zirconia in Pca2$_1$ (-1% biaxial strain parallel to (001)) was studied in PET-MAD-S 1.6 (machine-learned potential), where its E$_{strained}$ − E$_{unstrained}$ equals 3.159 meV/atom and its mean in-plane normal stress in the tension-positive convention equals -4.563 GPa.

Within rev-vdW-DF2, yttrium(III) selenide in Pnma (-1% biaxial strain parallel to (001)) is found to have a volume of 24.0 Å³ per atom.

Within EAM (force field), AuPdCoFe in Pmmm (remark: without LO-TO splitting) is found to have a highest optical phonon frequency at Γ of 229 cm^-1.

ordered Si$_{0.5}$Ge$_{0.25}$Sn$_{0.25}$ in Pm ((010)-plane biaxial strain: +4.5%, cell clamped out of plane) was studied in GFN1-xTB (tight binding), where its E$_{strained}$ − E$_{unstrained}$ equals 31.37 meV/atom and its mean in-plane normal stress in the tension-positive convention equals 3.830 GPa.

Within PBEsol, HgLi$_2$GeO$_4$ in C222$_1$ (+1.5% [010] uniaxial strain) is found to have an E$_{strained}$ − E$_{unstrained}$ of 0.662 meV/atom and a uniaxial stress (tension positive) of 1.174 GPa.

Within PBE, CrMo$_3$N$_4$ in P-6m2 is found to have a computed electronic band gap of 0.00 eV.

ZrSi2O6 in C222 (+1.5% biaxial strain in the (010) plane) was studied in PBE, where its E$_{strained}$ − E$_{unstrained}$ equals 3.260 meV/atom and its mean in-plane normal stress in the tension-positive convention equals 2.044 GPa.

Within LDA, ordered BaZr$_{0.5}$Ti$_{0.5}$O$_3$ in Fm-3m is found to have an orientationally averaged effective hole mass (harmonic average) of 1.131 m0.

Within PBEsol, theta-dinickel silicide in P6$_3$/mmc is found to have an average DOS within approximately ±0.2 eV of the Fermi level of 0.586 states/eV per atom.

When Pd (Fm-3m) at ambient pressure is measured, the band gap is 0 eV (a metal, no gap). palladium in Fm-3m (pressure: 1.5 GPa) was studied in LDA, where its computed electronic band gap equals 0.00 eV.

NiScP in F-43m was studied in r2SCAN, where its volume equals 15.1 Å³ per atom.

Zn$_3$SrO$_4$ in R-3m was studied in SevenNet-l3i5+D3(BJ) (machine-learned potential), where its enthalpy of formation equals -1.63 eV/atom.

Within PBE, VRuNiSi in I-4m2 (at 16 GPa) is found to have a length of lattice vector a of 4.163 Å, a c lattice constant of 5.436 Å, a ρ of 8.419 g/cm³, a nearest-neighbor distance averaged over all atoms of 2.486 Å and an average Ru-site bond length (14 nearest neighbors) of 2.650 Å.

Within PBE, ordered TlIn$_{0.5}$Ga$_{0.5}$Se$_2$ in I-42m (+3% [001] uniaxial strain) is found to have a strain averaged over the two transverse directions of -0.664 %.

ordered In$_{0.375}$Ga$_{0.5}$Al$_{0.125}$Se in P3m1 (+2% [1-100] uniaxial strain) was studied in PBE+D3(BJ), where its orientationally averaged effective hole mass (harmonic average) equals 0.169 m0, its E$_{strained}$ − E$_{unstrained}$ equals 2.171 meV/atom and its uniaxial stress (tension positive) equals 1.384 GPa.

Zr$_2$HfN$_3$ in I4/mmm was studied in PET-OMat-S (machine-learned potential), where its enthalpy of formation equals -1.82 eV/atom.

Sn$_2$Ag$_3$Ni$_3$ in P-4m2 was studied in PET-OMat-S (machine-learned potential), where its volume equals 15.9 Å³ per atom.

Within PBEsol, Cs3Bi2Br9 in P-3m1 (+4.5% uniaxial strain along [1-100]) is found to have an electron effective mass of 0.38 m0.

Within PET-OMat-S (machine-learned potential), B$_3$BiAsSb in P3m1 is found to have a frequency of the lowest Γ-point optical mode (negative values denote imaginary frequencies) of 68.80 cm^-1.

Within LAK, ordered Ba$_{0.5}$Ca$_{0.5}$RuO$_3$ in P4/mmm (pressure: 10 GPa) is found to have a net magnetization of 0.42 μB per atom.

Within PBEsol, a freestanding sheet of WSSe is found to have a frequency of the lowest Γ-point optical mode (negative values denote imaginary frequencies) of 201.9 cm^-1.

Within LDA, K2AgI3 in P-3m1 is found to have an electron effective mass of 0.26 m0.

Within PBE, Ni$_2$Pt$_2$Fe in Imm2 is found to have an average DOS within approximately ±0.2 eV of the Fermi level of 1.067 states/eV per atom, a spin polarization around the Fermi energy of -61.08 % and a highest spin magnetic moment among all atomic sites of 2.973 Bohr magnetons.

Au4Zn in R-3m was studied in PBE, where its length of lattice vector a equals 2.929 Å, its c lattice constant equals 35.05 Å, its ρ equals 16.32 g/cm³, its nearest-neighbor distance averaged over all atoms equals 2.811 Å, its distance from zinc to the closest atom in its first coordination shell equals 2.732 Å and its longest center-to-vertex distance in the Zn coordination polyhedron equals 2.929 Å.